Computed values

Crystal; Symmetry; Case; Theory; Remark; Substitutional energy [eV]
MgTe; R3m, no. 160; substitutional As impurity at the Te site (site 1 of 3), 1/21 substitution; r²SCAN+D3(BJ); doubtful: it includes the strain energy of another functional's geometry; 2.28
6R-TaSe2; -; substitutional Te impurity at the Se site (site 1 of 4), 1/16 substitution; r²SCAN+D3(BJ); doubtful: the cells may differ in a second way, such as a distortion that only some of them made, so their differences needn't come from the stated change; 0.78
In3Al4As5Sb2; Cm, no. 8; substitutional Pb impurity at the In site (site 2 of 3), 1/9 substitution; GGA-PBEsol; -; 1.26
Ti3Ir2In3; P-62m, no. 189; substitutional Nb impurity at the Ti site, 1/9 substitution; GGA-PBEsol; -; 0.81
TiNbC; R3m, no. 160; substitutional Si impurity at the C site (site 2 of 2), 1/8 substitution; rev-vdW-DF2; doubtful: it includes the strain energy of another functional's geometry; 3.03
stannite-type Cu2HgSnSe4; -; substitutional Mn impurity at the Cu site, 1/8 substitution; GGA-PBEsol; -; 0.33
Y3ScO6; R-3, no. 148; substitutional Ag impurity at the Y site, 1/12 substitution; LDA; doubtful: it includes the strain energy of another functional's geometry; 10.75
Mo3Pd13; Amm2; Ni substituting for Pd (site 1 of 7), 1 in 26; GGA-PBEsol; -; 0.27
Ag2CdSiSe4; I-42m, no. 121; substitutional Zn impurity at the Cd site, 1/4 substitution; r²SCAN; -; 0.12
Cd2ZnO3; Imm2, no. 44; substitutional Sb impurity at the Cd site, 1/10 substitution; BEEF-vdW; -; 0.35
A15 Mo3Sn; Pm-3n; W substituting for Sn, 1 in 8; HSE; -; 0.69
Ni3Cu; Pmm2, no. 25; substitutional Pt impurity at the Ni site (site 1 of 3), 1/24 substitution; PET-OMat-S (machine-learned potential); -; -0.28
Ba2ZrFeO6; Fm-3m, no. 225; substitutional Sr impurity at the Ba site, 1/6 substitution; r²SCAN; doubtful: it includes the strain energy of another functional's geometry; 0.01
tetragonal LaVO4; I41/amd, no. 141; substitutional Na impurity at the La site, 1/6 substitution; r²SCAN; -; 10.87
Hf6NO; P-31c, no. 163; substitutional S impurity at the N site, 1/4 substitution; GGA-PBEsol; -; 1.58
Sn5S9Se; P3m1, no. 156; substitutional Ge impurity at the Sn site (site 5 of 5), 1/15 substitution; LDA; doubtful: it includes the strain energy of another functional's geometry; 0.59
Sn3PtS4Se4; Pm, no. 6; substitutional Sb impurity at the Sn site (next to 3 S and 3 Se), 1/6 substitution; optB88-vdW; doubtful: it includes the strain energy of another functional's geometry; 1.03
CaHf3N4; P63/mmc, no. 194; substitutional Cd impurity at the Ca site, 1/6 substitution; PET-MAD-S 1.6 (machine-learned potential); -; 3.18
Y12Ni6Sn; Im-3; Pd substituting for Ni, 1 in 12; HSE; doubtful: it includes the strain energy of another functional's geometry; -1.14
AlB2-type MgB2; P6/mmm, no. 191; substitutional Zr impurity at the Mg site, 1/24 substitution; GGA-PBEsol; -; -2.43
CaRh6As4; P-6m2, no. 187; substitutional Si impurity at the As site (9-fold site), 1/12 substitution; HSE; -; -1.17
Ta3TeI7; P63mc, no. 186; substitutional Br impurity at the I site (site 2 of 3), 1/28 substitution; rVV10; -; -0.48
Sr2MgAu3Al4; C222, no. 21; substitutional Tl impurity at the Al site (site 1 of 3), 1/12 substitution; PET-OMAD-S (machine-learned potential); -; 1.02
Pt3Al; I4/mcm, no. 140; substitutional Pb impurity at the Pt site (site 1 of 2), 1/24 substitution; r²SCAN+SOC; doubtful: it includes the strain energy of another functional's geometry; 1.49
MnGa2O4; I-4, no. 82; substitutional Pb impurity at the Ga site (site 2 of 2), 1/10 substitution; GGA-PBEsol; -; 2.77
PbSe2; I4/mcm, no. 140; substitutional Ti impurity at the Pb site, 1/8 substitution; GGA-PBEsol; -; -0.88
SnSi4; Cm; Ge substituting for Si (site 2 of 5), 1 in 24; vdW-DF3-opt2; doubtful: it includes the strain energy of another functional's geometry; 0.03
La4SnSe3; I4/mmm, no. 139; substitutional Ti impurity at the Sn site, 1/4 substitution; r²SCAN; doubtful: the run may have ended in a false, metastable or unconverged electronic or spin state; 4.37
TiCoSi; P31m, no. 157; substitutional Rh impurity at the Si site (next to 6 Co and 3 Ti), 1/9 substitution; GGA-PBEsol; -; 2.03
Ag2Cu; P4/nmm; Pb substituting for Ag (13-fold site), 1 in 16; r²SCAN; -; 0.46
Pd8Zn2Se; P4/mmm; Br substituting for Se, 1 in 4; MS-PBEl; doubtful: it includes the strain energy of another functional's geometry; 2.04
ε-Ti2N; -; substitutional C impurity at the N site, 1/8 substitution; LDA; doubtful: it includes the strain energy of another functional's geometry; 2.84